Simulation summary

Q: What does r2SCAN give for Ni6MgP4 in No. 187?
A: The width of the hyperbolic region is 0.00 eV and the absorptive part ε2 of the interband dielectric function averaged from 800 to 2500 nm is 44.

Task: estimate the r2SCAN result for Sn4Ga in No. 12.
Answer: width of the hyperbolic region 0.00 eV and absorptive part ε2 of the interband dielectric function averaged from 800 to 2500 nm 104

Task: estimate the r2SCAN result for Ru2Mg3La3 in No. 12.
Answer: width of the hyperbolic region 0.00 eV and absorptive part ε2 of the interband dielectric function averaged from 800 to 2500 nm 34

Task: estimate the r2SCAN result for Bi2Pd5Se2 in No. 12.
Answer: width of the hyperbolic region 0.00 eV and absorptive part ε2 of the interband dielectric function averaged from 800 to 2500 nm 34

Q: What does r2SCAN give for Sn2GaCa in No. 139?
A: The width of the hyperbolic region is 0.00 eV and the absorptive part ε2 of the interband dielectric function averaged from 800 to 2500 nm is 34.

Task: estimate the r2SCAN result for Ga2InZn in No. 123.
Answer: width of the hyperbolic region 0.00 eV and absorptive part ε2 of the interband dielectric function averaged from 800 to 2500 nm 90

Q: What does r2SCAN give for Hg2AuNa8 in No. 12?
A: The width of the hyperbolic region is 0.00 eV and the absorptive part ε2 of the interband dielectric function averaged from 800 to 2500 nm is 22.

Q: What does r2SCAN give for Al4Cu3PtY2 in No. 115?
A: The width of the hyperbolic region is 0.00 eV and the absorptive part ε2 of the interband dielectric function averaged from 800 to 2500 nm is 35.

Q: What does r2SCAN give for Pt3Rh3B2 in No. 63?
A: The width of the hyperbolic region is 0.00 eV and the absorptive part ε2 of the interband dielectric function averaged from 800 to 2500 nm is 59.

Task: estimate the r2SCAN result for Sn3IrRh4Sr2 in No. 115.
Answer: width of the hyperbolic region 0.00 eV and absorptive part ε2 of the interband dielectric function averaged from 800 to 2500 nm 37

Task: estimate the r2SCAN result for Al3Ag2NiZr2Sc in No. 38.
Answer: width of the hyperbolic region 0.00 eV and absorptive part ε2 of the interband dielectric function averaged from 800 to 2500 nm 37

Q: What does r2SCAN give for Ba3Ag2Sn9 in Immm?
A: The width of the hyperbolic region is 0.00 eV and the absorptive part ε2 of the interband dielectric function averaged from 800 to 2500 nm is 33.